We ran PBE on the (100) GaIn₂N₃ surface (Cmc2₁) (thickness t = 5.2 Å) and found that its nearest-neighbor distance averaged over all atoms is 2.028 Å, its geometric slab thickness excluding atomic radii is 3.362 Å and its shortest interatomic distance is 1.986 Å. We ran PBE+D3(BJ) on a 2D form of MoSSe (Cm) (thickness 1 layer) and found that its nearest-neighbor distance averaged over all atoms is 2.442 Å, its distance between the outermost atomic planes is 3.532 Å, its unit-cell edge length a is 3.216 Å and its length of lattice vector b is 11.12 Å.